Simulation summary

monoclinic V$_3$GaO$_8$ [No. 8], -3.6% uniaxial strain along [010] / r2SCAN+D3(BJ) / largest local magnetic moment (spin contribution): 1.115 μB / energy relative to the unstrained structure: 8.244 meV atom⁻¹ / σ (uniaxial, tension positive): -5.812 GPa
tetragonal PbNi$_2$Sn$_2$O$_7$ [No. 139], on the lattice of BaNi2Sn2O7 / PBEsol+U / largest local magnetic moment (spin contribution): 1.807 μB
tetragonal MnZn$_2$CoSe$_4$ [No. 111], -0.75% uniaxial strain along [001] / DFT-HSE06 / largest local magnetic moment (spin contribution): 4.415 μB / energy relative to the unstrained structure: 0.199 meV atom⁻¹ / σ (uniaxial, tension positive): -0.352 GPa
CsRb3Ni2O4 [Amm2] / r2SCAN+rVV10 / largest local magnetic moment (spin contribution): 1.317 μB
tetragonal GdAgTe$_2$ [No. 113] / r2SCANh / largest local magnetic moment (spin contribution): 7.051 μB
ZnVAlO4 [Imma] / AM05+U / largest local magnetic moment (spin contribution): 1.918 μB
Cu2CoSiSe4 [I-42m] / DFT-r2SCAN / largest local magnetic moment (spin contribution): 2.175 μB
FeAs2O [Pmc21] / M08-HX / largest local magnetic moment (spin contribution): 3.663 μB
monoclinic MoTlOCl$_4$ [No. 5], +1.5% biaxial strain in the (100) plane, other dimensions held / optB86b-vdW+U / largest local magnetic moment (spin contribution): 0.937 μB
orthorhombic TaWV$_2$S$_8$ [No. 25], +1.6% biaxial strain in the (010) plane / HSEsol / largest local magnetic moment (spin contribution): 1.468 μB
rhombohedral MnSnO$_3$ [No. 148], on the lattice of MgSnO3 / DFT-HSE06 / largest local magnetic moment (spin contribution): 4.345 μB
rhombohedral PdRuF$_6$ [No. 148], +1% biaxial strain in the (0001) plane, other dimensions held / DFT-PBEsol (remark: doubtful: a reported test of magnetic order or of stability may not show what is said of it) / largest local magnetic moment (spin contribution): 1.065 μB
rhombohedral Ba$_2$SrMn$_2$O$_8$ [No. 166] / PBEsol+SOC / largest local magnetic moment (spin contribution): 1.563 μB / maximum on-site orbital magnetic moment (absolute value): 0.033 μB
FrOsF6 [R-3m], +2% biaxial strain in the (10-10) plane, other dimensions held / r2SCAN+D3(BJ)-ATM / largest local magnetic moment (spin contribution): 1.676 μB / energy relative to the unstrained structure: 1.679 meV atom⁻¹ / avg. in-plane stress (+ = tension): 0.654 GPa
rhombohedral CaReF$_6$ [No. 166], on the lattice of SrReF6 / LDA+SOC / largest local magnetic moment (spin contribution): 2.272 μB / maximum on-site orbital magnetic moment (absolute value): 0.204 μB
monoclinic Ag$_2$TiInO$_4$ [No. 12] / HISS (remark: not the ground state) / largest local magnetic moment (spin contribution): 0.789 μB
triclinic MoN$_2$F$_4$ [No. 2] / N12-SX / largest local magnetic moment (spin contribution): 1.737 μB
monoclinic HfVSi$_2$O$_7$ [No. 5], at 3 GPa / DFT-PBEsol / largest local magnetic moment (spin contribution): 2.264 μB
trigonal CaVZnF$_6$ [No. 149], +2.4% biaxial strain in the (0001) plane / DFT-PBEsol / largest local magnetic moment (spin contribution): 2.354 μB / energy relative to the unstrained structure: 4.067 meV atom⁻¹ / avg. in-plane stress (+ = tension): 2.120 GPa
rhombohedral VS$_2$ [No. 160], -3.6% uniaxial strain along [1-100] / HSE06+D3(BJ) / largest local magnetic moment (spin contribution): 0.999 μB / energy relative to the unstrained structure: 12.63 meV atom⁻¹ / σ (uniaxial, tension positive): -6.919 GPa
NiSnF6 [R-3], -1% uniaxial strain along [0001] / DFT-HSE06 / largest local magnetic moment (spin contribution): 1.818 μB / energy relative to the unstrained structure: 0.248 meV atom⁻¹ / σ (uniaxial, tension positive): -0.564 GPa
rhombohedral BaVF$_6$ [No. 166] / AM05+SOC / largest local magnetic moment (spin contribution): 0.954 μB / maximum on-site orbital magnetic moment (absolute value): 0.090 μB
tetragonal Ba$_2$CrNbS$_4$O$_2$ [No. 139] / DFT-HSE06 (remark: not the ground state) / largest local magnetic moment (spin contribution): 2.655 μB
hexagonal Cd$_2$MnSe$_3$ [No. 186], on the lattice of Cd2MnS3 / DFT-r2SCAN / largest local magnetic moment (spin contribution): 4.371 μB